Simulation summary

cubic KIn2Ga [F-43m] was studied in DFT (PBEsol), where its volume per atom equals 25.3 Å³ per atom.
Within DFT (PBEsol), AuCuSn2 [P-3m1] (-1.6% biaxial strain in the (10-10) plane) is found to have a volume per atom of 20.4 Å³ per atom.
Within rev-vdW-DF2, AlBP2 [C2/m] is found to have a volume per atom of 15.1 Å³ per atom.
rhombohedral PtPd3Si4 [R3] was studied in MACE-MPA-0 (machine-learned potential), where its volume per atom equals 14.3 Å³ per atom.